{"compound": "Ba3SrMg2Si4O14", "space_group": "Cm", "method": "r2SCAN", "highest longitudinal piezoelectric constant e [C/m2]": 0.12, "piezoelectric coefficient d33 maximized over crystal orientation [pC/N]": 0.9, "maximum shear piezoelectric response d_shear [pC/N]": 2.8, "magnitude of the hydrostatic piezoelectric coefficient dh [pC/N]": 0.8, "maximum g33 over all directions [mV m/N]": 13.3, "max. thickness-mode k² [%]": 0.2}
{"compound": "InGaAlSb3", "space_group": "Imm2", "method": "r2SCAN+rVV10 and r2SCAN", "highest longitudinal piezoelectric constant e [C/m2]": 0.16, "piezoelectric coefficient d33 maximized over crystal orientation [pC/N]": 2.2, "maximum shear piezoelectric response d_shear [pC/N]": 3.9, "magnitude of the hydrostatic piezoelectric coefficient dh [pC/N]": 0.0, "maximum g33 over all directions [mV m/N]": 16.8, "max. thickness-mode k² [%]": 0.2}
{"compound": "cobalt metastannate", "space_group": "R3c, No. 161", "method": "r2SCAN+U and PBEsol+U", "highest longitudinal piezoelectric constant e [C/m2]": 0.45, "piezoelectric coefficient d33 maximized over crystal orientation [pC/N]": 1.4, "maximum shear piezoelectric response d_shear [pC/N]": 1.5, "magnitude of the hydrostatic piezoelectric coefficient dh [pC/N]": 2.0, "maximum g33 over all directions [mV m/N]": 10.3, "max. thickness-mode k² [%]": 0.5}
{"compound": "Ba2Ag2TeSF2", "space_group": "P4mm, No. 99", "method": "r2SCAN", "highest longitudinal piezoelectric constant e [C/m2]": 0.05, "piezoelectric coefficient d33 maximized over crystal orientation [pC/N]": 1.0, "maximum shear piezoelectric response d_shear [pC/N]": 2.6, "magnitude of the hydrostatic piezoelectric coefficient dh [pC/N]": 0.1, "maximum g33 over all directions [mV m/N]": 7.8, "max. thickness-mode k² [%]": 0.0}